Simulation summary

r²SCAN with HSE06 band edges run on α-magnesium orthogermanate (remark: only lower bounds) finished: p type limit above valence band = 1.70 eV, n type limit below conduction band = 0.45 eV